First-principles data

HSE predicts that N-on-O substitutional defect near the amorphous Al$_{2}$O$_{3}$/amorphous InGaZn$_{4}$O$_{7}$ heterointerface (a-Al$_{2}$O$_{3}$ side, 0.3 Å from interface 1, local coordination 1 Al + 1 Ga + 2 Zn) (remark: one site in one model; a metastable level; the glass itself may hold the carrier; includes a wider rearrangement of the stack; not converged with the cell's size; this method missed its lab check) has a (+3/+2) charge transition level above the VBM of amorphous InGaZn$_{4}$O$_{7}$ of 0.67 eV, a trap depth below the conduction band of amorphous InGaZn$_{4}$O$_{7}$, +3/+2 transition of 1.81 eV, a (+3/+2) charge transition level above the VBM of amorphous Al$_{2}$O$_{3}$ of 0.54 eV and a trap depth below the conduction band of amorphous Al$_{2}$O$_{3}$, +3/+2 transition of 4.90 eV. r²SCAN predicts that N_i near the a-HfO$_{2}$/a-InGaZn$_{4}$O$_{7}$ interface (0.6 Å into the amorphous HfO2 from interface 2, bonded to 3 O at charge +5, bonded to 1 Hf + 1 In + 1 O + 1 Zn at charge -1) (remark: one site in one model; one charge is only metastable; includes a wider rearrangement of the stack; the defect moves or rebonds away from this site; not converged with the cell's size; its depth differs with its charge; the same calculation in HSE06 missed its lab check) has a (+2/-1) charge transition level above the VBM of amorphous InGaZn$_{4}$O$_{7}$ of 1.50 eV.